Simulation summary

Formula; System; Functional; Remark; Energy of the oxygen vacancy filling reaction with half a molecule of N₂ (defect charge 0 unfilled and -1 filled, Fermi level at the conduction band minimum, negative if favoured) [eV]; Energy of the oxygen vacancy filling reaction with half a molecule of N₂ (defect charge +2 unfilled and -1 filled, Fermi level at the conduction band minimum, negative if favoured) [eV]
N on O's site in amorphous InGaZnO4 of low density (5.53 g/cm³); at an O site originally bonded to Zn at 1.98 Å, In at 2.15 Å, In at 2.40 Å, In at 2.40 Å; DD-PBE0; "a learned potential made the glass; not checked against measurements, and a related check on crystals missed; one site in one model"; 1.01; 0.18